MoN2 [P63/mmc], +1.6% uniaxial strain along [1-100]; PBEsol+DMFT; largest local d moment surviving at long times in the paramagnet: 0.051 μ_B; maximum equal-time d-shell moment: 1.673 μ_B
KNa2BiBr6 [R3], +1.6% biaxial strain in the (0001) plane; r2SCAN; volume per atom: 34.4 A^3/atom
CaPt$_{3}$Si [No. 107]; r²SCAN+SOC; near-Fermi-level density of states (DOS, window half-width ≈ 0.2 eV): 0.235 states/eV per atom
MgGe$_{4}$Se$_{5}$ [No. 12]; SevenNet-l3i5 (machine-learned potential); formation energy from the elements: -0.40 eV/atom
BaSrAg$_{2}$Sb$_{2}$ [No. 164]; PET-OMAD-S (machine-learned potential); Voigt–Reuss–Hill shear modulus: 27.32 GPa; VRH-averaged elastic modulus E: 67.73 GPa; elastic stiffness c11: 107.5 GPa; elastic stiffness c12: 35.87 GPa; elastic stiffness c13: 24.71 GPa; elastic stiffness c33: 44.86 GPa
Ga$_{2}$Al$_{2}$N$_{3}$As [No. 25]; PBEsol (remark: without LO-TO splitting); top zone-centre optical mode: 642 cm^-1
InAl$_{7}$N$_{5}$P$_{3}$ [No. 6]; HSEsol; volume per atom: 14.0 A^3/atom
FePt$_{4}$ [No. 87]; PBEsol+SOC; magnetic moment: 0.76 μB per atom
CsReCl$_{6}$ [No. 148]; rev-vdW-DF2; calculated band gap: 0.00 eV
NiCoSe$_{2}$ [No. 166]; SCAN; calculated band gap: 0.00 eV
Cd2Zn3S4Se [I-4m2]; PBEsol (remark: doubtful); ⟨ε$_{∞}$⟩: 6.606; orientation-averaged phonon thermal conductivity at 300 K: 5.582 W/m-K; κ$_{ph}$(300 K) perpendicular to the c axis: 6.533 W/m-K; direction-averaged lattice contribution to the thermal conductivity at 300 K with every element isotopically pure: 5.751 W/m-K; isotropically averaged refractive index n(λ → ∞): 2.570
PdAuPtSn$_{2}$ [No. 156]; MS1; volume per atom: 19.1 A^3/atom
Ir7Cd [Fm-3m]; r2SCAN; room-temperature resistivity: 10.1 uOhm cm
Mg$_{2}$Au$_{4}$Se$_{3}$S$_{5}$ [No. 1]; PBEsol0; calculated band gap: 1.83 eV
Ru$_{2}$NiAl$_{2}$ [No. 107]; r2SCAN; volume per atom: 12.8 A^3/atom
Al$_{4}$P$_{3}$As [No. 121], under uniaxial strain of -1.2% in the [001] direction; PBEsol (remark: without LO-TO splitting); top zone-centre optical mode: 430 cm^-1
Ti$_{2}$Mo [No. 63]; PBEsol; near-Fermi-level density of states (DOS, window half-width ≈ 0.2 eV): 1.294 states/eV per atom
Fe$_{6}$SnSi [No. 123]; PBEsol+SOC; near-Fermi-level density of states (DOS, window half-width ≈ 0.2 eV): 0.784 states/eV per atom; largest on-site spin moment: 2.608 μ_B; maximum absolute local orbital moment: 0.062 μ_B
zinc fluorozirconate [No. 148]; r²SCAN+D3(BJ); formation energy from the elements: -3.48 eV/atom
ScGaWO6 [P-31c]; AM05; calculated band gap: 2.20 eV
ScRhNiCd [No. 216]; HSEsol (remark: without LO-TO splitting); top zone-centre optical mode: 230 cm^-1
V$_{3}$NbC$_{2}$N$_{2}$ [No. 25]; PET-OMat-S (machine-learned potential); formation energy from the elements: -0.66 eV/atom
BaSrZn$_{2}$SiGa [No. 156]; PET-MAD-S 1.6 (machine-learned potential); elastic stiffness c44: 29.36 GPa; Poisson's ratio ν$_{H}$ in the Hill approximation: 0.254; polycrystalline longitudinal elastic wave velocity v$_{l}$: 4.103 km s⁻¹; transverse sound velocity v$_{t}$ of the polycrystalline aggregate: 2.357 km s⁻¹; Debye temperature derived from elastic moduli: 263.2 K
CaClI [C2/m], at 0.5 GPa; r²SCAN+rVV10; calculated band gap: 4.57 eV